Computed values

formula & space group & system & functional & result \\
\hline
Co2Ti9N2I5 & P-4m2, No. 115 & - & DFT (r2SCAN) & theoretical density 4.59 g/cm³; energy above the convex hull of competing phases 116 meV per atom; atomization energy per atom 4.60 eV atom⁻¹; electronic DOS g(E_F) 0.34 per eV per atom \\
Mo2Tc & P-3m1, No. 164 & - & DFT (r2SCAN) & magnetization M 0.0 Bohr magnetons per atom \\
Ga2Ge2SeS & P3m1 & - & r²SCAN+D4 & theoretical density 4.73 g/cm³; energy above the convex hull of competing phases 33 meV per atom \\
Lu2FeCo3 (210) surface & P4_332, No. 212 & - & DFT (r2SCAN) & surface energy σ 1.9 J/m2 \\
MgSi9C9 & P3m1, No. 156 & temperature: 300 & DFT (r2SCAN) & lattice thermal conductivity along [001] at 300 K obtained by solving the BTE with r2SCAN force constants 51.16 W/m·K \\
pyrite CuTe2 (201) surface & - & - & DFT-LDA & surface energy σ 0.5 J/m2 \\
Ti4ON4 & I4/m & - & DFT (r2SCAN) & average volume per atom 10 Å³ per atom \\
CuBe & P213 & - & linear response in PBEsol & EPC constant λ 0.65 \\
niningerite (MgS) & - & start: r²SCAN & GW (G0W0@r²SCAN) & calculated energy gap 4.8 eV \\
Zn3CoS4 & P-43m, No. 215 & temperature: 300 & Boltzmann equation in r²SCAN+rVV10 & average phonon linewidth-to-frequency ratio at 300 K from the Boltzmann transport equation with r2SCAN 1.42 %; fractional contribution of intermode tunnelling to κ_ph at T = 300 K from the phonon Boltzmann equation in r2SCAN 0.72 % \\
Cu2BeSnS4 & I-42m & - & Boltzmann equation in the hybrid HSE06 & coherence fraction κ_C/κ_L at 300 K (HSE06, BTE) 2.00 %; highest-to-lowest directional ratio of lattice thermal conductivity κ_l at 300 K obtained by solving the BTE with HSE06 1.07; phonon thermal conductivity κ_ph in the direction where it is lowest, from the Boltzmann equation with HSE06 at 300 K 6.75 W/m·K; mean relative phonon linewidth at 300 K (HSE06) 2.2 %; κ_l,avg (HSE06, T = 300 K) 7.05 W/m·K \\
Rb2MgGeTe4 & C2 & - & r²SCAN+rVV10 & calculated energy gap 1.5 eV \\
YSbCl6 & R-3 & - & the Bethe-Salpeter equation (on r²SCAN's bands) & S_1 exciton binding energy (BSE) 0.609 eV; splitting between the lowest singlet and the lowest bright exciton 0.000 meV; energy difference ΔE between the first non-dark singlet state and the lowest singlet state 0.000 meV; total oscillator strength density of the lowest-lying bright exciton 4.39 per nm³; first bright exciton's oscillator strength in its most strongly absorbed polarisation 6.6 per nm³; exciton singlet–triplet splitting 690.8 meV \\
Ti5Pt3 & P6_3/mcm, No. 193 & - & DFT (r2SCAN) & theoretical density 10.48 g/cm³; energy above the convex hull of competing phases 14 meV per atom; atomization energy per atom 5.91 eV atom⁻¹; electronic DOS g(E_F) 0.64 per eV per atom \\
MgCo2V2O8 & C2/m, No. 12 & - & r²SCAN+U & magnetization M 0.0 Bohr magnetons per atom \\
HfTaNi & P4/mbm, No. 127 & - & DFT (r2SCAN) & calculated energy gap 0.0 eV \\
AuAlGeSe4 & I-4, No. 82 & - & DFT (r2SCAN) & calculated energy gap 1.3 eV \\
CaFe2O4-type CaGa2O4 & - & - & a fit to the RPA's screening (on r²SCAN's bands) & range-separation parameter μ 1.49 Å⁻¹ \\
CsCuAl2Te4 & Ama2, No. 40 & - & r²SCAN+rVV10 & average volume per atom 33 Å³ per atom \\
BeWO4 & F-43m, No. 216 & - & DD-r²SCANH with spin-orbit coupling & minimum direct energy gap less the fundamental gap with the dielectric-dependent hybrid DD-r²SCANH 0.32 eV \\
Cu2VTe2 & R-3m, No. 166 & - & r²SCAN+rVV10 & calculated energy gap 0.9 eV \\
GeSiO4 & Cmmm & temperature: 300, grain: 20 & Boltzmann equation in r²SCAN & isotropic average of the lattice thermal conductivity tensor at 300 K (Boltzmann transport, r2SCAN meta-GGA) 52.57 W/m·K; lattice thermal conductivity along the least conductive direction at 300 K (BTE, r2SCAN) 41.32 W/m·K; κ_L anisotropy (max/min) at 300 K from the r²SCAN phonon BTE 1.66; average phonon linewidth-to-frequency ratio at 300 K from the Boltzmann transport equation with r2SCAN 0.69 %; fractional contribution of intermode tunnelling to κ_ph at T = 300 K from the phonon Boltzmann equation in r2SCAN 0.68 %; isotropically averaged lattice contribution to the thermal conductivity for a crystallite size of 20 nm at 300 K (DFT, r2SCAN) 15.1 W/m·K \\
Y5Th3B20 & P1 & - & DFT (r2SCAN) & theoretical density 6.27 g/cm³; energy above the convex hull of competing phases 4 meV per atom; atomization energy per atom 6.43 eV atom⁻¹; electronic DOS g(E_F) 0.25 per eV per atom \\
KVCl6 & I-4 & (112) surface & r²SCAN+rVV10 & surface energy σ 0.1 J/m2 \\
Na2Cd3SnO6 & P3_112, No. 151 & - & DFT (r2SCAN) & average volume per atom 12 Å³ per atom \\
GdAu3O6 & P-3, No. 147 & - & hybrid DFT (HSE06) & calculated E_g^dir 3.52 eV; calculated energy gap including spin-orbit interaction 3.27 eV; theoretical density 10.27 g/cm³; energy above the convex hull of competing phases -13 meV per atom \\
CdSbO2Br (010) surface & Cmcm, No. 63 & - & DFT (r2SCAN) & E_vac − E_VBM 6.4 eV \\
Nb2O3F3 & I2_13, No. 199 & - & DFT (PBEsol) & compression modulus 118 GPa \\
La3Au3Bi2Sb2 & I2_13, No. 199 & temperature: 900, bands: hse06, carriers: holes, doping: 19 & AMSET without the carriers' screening of phonons (r²SCAN's bands fitted to HSE06's, with spin-orbit coupling) & p-type Seebeck coefficient S (10¹⁹ cm⁻³, 900 K, AMSET) 79 uV/K; peak thermoelectric power factor (PF) for holes calculated with AMSET at 900 K 44.1 μW/(cm K²); doping-optimised p-type AMSET power factor along the most favourable axis at 900 K 44.1 μW/(cm K²); thermoelectric power factor (PF) anisotropy ratio, best/worst axis, with hole doping optimized for the best axis (AMSET, T = 900 K) 1.0; peak p-type ZT at 900 K with an assumed lattice thermal conductivity 1.70 \\
TiNi8Ga3 & Pmma, No. 51 & - & DFT (r2SCAN) & magnetization M 0.0 Bohr magnetons per atom \\
Ni2MnS3 & P6_3/mmc, No. 194 & - & DFT (r2SCAN) & average volume per atom 15 Å³ per atom \\
La2Nb3O9 & Imma & wavelength: 633, thickness: 10 & DFT (PBEsol) & reflectivity difference ΔR between polarisations at λ = 633 nm 19 points; ⟨σ_abs⟩/V over the 400–700 nm band for a small sphere in H₂O 16.8 μm² per μm³; ⟨σ_abs⟩/V over the 700–1350 nm band for a small sphere in H₂O 27.3 μm² per μm³; mean imaginary relative permittivity ε″ due to interband transitions in the 800–2500 nm range 11.8 \\